Computed values

Q: What does PBEsol give for Al4AuCuSc6 (#139) (remark: doubtful: the cell and its end members may not have kept one structure)?
A: The mixing enthalpy with respect to P4/mmm Sc3CuAl2 and P4/mmm Sc3AuAl2 is 2.809 meV atom⁻¹.